DFT results

Task: estimate the Tersoff (force field) result for Ge5Si2 [R3m] (at a pressure of 6 GPa).
Answer: V/N 20.5 A^3/atom